According to HISS, a missing O atom with added H near the Al₂O₃-on-As-terminated-In₀.₅Ga₀.₅As(001) interface (located 1.0 Å into the amorphous Al₂O₃ film from interface 1, the upper As-terminated (001) In₀.₅Ga₀.₅As surface) (remark: one site in one model; a metastable level in HSE06; the same calculation in HSE06 missed its lab check) has a Fermi level position above the In₀.₅Ga₀.₅As VBM where the stable charge state changes between 0 and -1 of 0.19 eV.